Computed values

LAK on r2SCAN geometries run on amorphous gallium-zinc oxide (2:1 Ga:Zn), Zn atom (bonded to 4 O; 3.83 Å from the defect) at interstitial H (charge -1; as H on metal; nearest metals Zn at 1.7 Å, Ga at 1.7 Å, Ga at 2.8 Å, Ga at 3.0 Å and Ga at 3.4 Å) (remark: such values missed their lab check; a learned potential made the glass; usually not the lowest form at this charge) finished: ⁶⁷Zn quadrupolar coupling constant C_Q = 15.4 MHz
HSE06 on r2SCAN geometries run on amorphous indium-zinc oxide (5:1 In:Zn), Zn atom (neighbours O at 1.96, 1.96, 1.96 and 2.03 Å; nearest metal In at 3.07 Å; 2.4 Å from the defect) at interstitial H (charge +1; as a hydroxyl; nearest metals Zn at 2.4 Å, In at 2.6 Å, In at 2.7 Å, In at 2.8 Å and Zn at 2.8 Å) (remark: such values missed their lab check; a learned potential made the glass) finished: ⁶⁷Zn quadrupolar coupling constant C_Q = 17.5 MHz, quadrupole asymmetry parameter η = 0.22
LAK on r2SCAN geometries run on amorphous indium-zinc oxide (2:1 In:Zn), Zn atom (bonded to 4 O; 3.49 Å from the defect) at an O vacancy (charge +2; the missing O was bonded to 2 In and 1 Zn; nearest metals In at 2.4 Å, Zn at 2.6 Å, In at 2.8 Å, In at 3.0 Å and In at 3.1 Å) (remark: such values missed their lab check; a learned potential made the glass) finished: ⁶⁷Zn quadrupolar coupling constant C_Q = 24.9 MHz
HSE06 on r2SCAN geometries run on amorphous In-Ga-Zn oxide (In:Ga:Zn = 3:2:1), Zn atom (bonded to 4 O; 2.63 Å from the defect) at an O vacancy (charge 0; the missing O was bonded to 1 In, 1 Ga and 1 Zn; nearest metals In at 1.8 Å, Ga at 2.5 Å, Zn at 2.6 Å, Zn at 2.7 Å and In at 3.3 Å) (remark: such values missed their lab check; a learned potential made the glass; it may ionize in a larger cell) finished: ⁶⁷Zn quadrupolar coupling constant C_Q = -21.5 MHz
HSE06 on r2SCAN geometries run on amorphous In-Ga-Zn oxide (In:Ga:Zn = 1:4:1), Zn atom (bonded to 4 O at 1.88 to 2.09 Å), defect-free, quenched sample 4 (remark: such values missed their lab check; a learned potential made the glass) finished: ⁶⁷Zn quadrupolar coupling constant C_Q = -25.8 MHz
r2SCAN run on amorphous indium gallium zinc oxide with an atomic ratio of In:Ga:Zn = 4:2:3, Zn atom (bonded to 5 O; 3.12 Å from the defect) at interstitial H (charge -1; as H on metal; nearest metals Zn at 1.6 Å, In at 2.0 Å, Zn at 2.7 Å, Zn at 2.8 Å and Zn at 3.1 Å) (remark: such values missed their lab check; a learned potential made the glass; usually not the lowest form at this charge; includes a lasting rearrangement of the glass; the sign means little, as η is near 1) finished: ⁶⁷Zn quadrupolar coupling constant C_Q = 14.1 MHz, quadrupole asymmetry parameter η = 0.99
r2SCAN run on amorphous Ga-Zn oxide (Ga:Zn = 1:5), Zn atom (bonded to 4 O; 3.07 Å from the defect) at interstitial H (charge -1; as a hydroxyl; nearest metals Zn at 2.2 Å, Zn at 2.4 Å, Zn at 2.4 Å, Zn at 2.4 Å and Zn at 2.8 Å) (remark: such values missed their lab check; a learned potential made the glass; it may ionize in a larger cell; metals trap two of the electrons, and in HSE06 such forms are almost never as stable as charge +1; includes a lasting rearrangement of the glass) finished: ⁶⁷Zn quadrupolar coupling constant C_Q = 15.8 MHz, quadrupole asymmetry parameter η = 0.24
LAK on r2SCAN geometries run on amorphous Ga-Zn oxide (Ga:Zn = 1:1), Zn atom (bonded to 4 O; 2.65 Å from the defect) at interstitial H (charge -1; as H on metal; nearest metals Zn at 1.7 Å, Ga at 1.8 Å, Zn at 2.6 Å, Ga at 2.7 Å and Zn at 2.7 Å) (remark: such values missed their lab check; a learned potential made the glass; usually not the lowest form at this charge) finished: ⁶⁷Zn quadrupolar coupling constant C_Q = 14.7 MHz
LAK on r2SCAN geometries run on amorphous gallium-zinc oxide (1:2 Ga:Zn), Zn atom (bonded to 4 O; 3.38 Å from the defect) at an O vacancy (charge +2; the missing O was bonded to 1 Ga and 2 Zn; nearest metals Zn at 2.0 Å, Ga at 2.0 Å, Zn at 2.2 Å, Ga at 3.2 Å and Zn at 3.2 Å) (remark: such values missed their lab check; a learned potential made the glass; includes a lasting rearrangement of the glass) finished: ⁶⁷Zn quadrupolar coupling constant C_Q = 20.1 MHz
LAK on r2SCAN geometries run on amorphous In-Ga-Zn oxide (In:Ga:Zn = 10:1:1), Zn atom (bonded to 4 O; 3.68 Å from the defect) at an O vacancy (charge 0; the missing O was bonded to 3 In and 1 Zn; nearest metals In at 2.1 Å, In at 2.1 Å, Zn at 2.6 Å, In at 2.9 Å and Zn at 3.7 Å) (remark: such values missed their lab check; a learned potential made the glass) finished: ⁶⁷Zn quadrupolar coupling constant C_Q = 22.6 MHz
HSE06 on r2SCAN geometries run on amorphous In-Ga-Zn oxide (In:Ga:Zn = 1:1:2), Zn atom (bonded to 4 O at 1.90 to 2.28 Å), defect-free, quenched sample 8 (remark: such values missed their lab check; a learned potential made the glass) finished: ⁶⁷Zn quadrupolar coupling constant C_Q = 36.2 MHz
LAK on r2SCAN geometries run on amorphous gallium-zinc oxide (5:1 Ga:Zn), Zn atom (bonded to 5 O; 3.63 Å from the defect) at an O vacancy holding one H (charge +1; as H on metal; the missing O was bonded to 3 Ga; nearest metals Ga at 1.8 Å, Ga at 2.1 Å, Ga at 2.9 Å, Ga at 3.1 Å and Ga at 3.7 Å) (remark: such values missed their lab check; a learned potential made the glass; includes a lasting rearrangement of the glass) finished: ⁶⁷Zn quadrupolar coupling constant C_Q = 19.9 MHz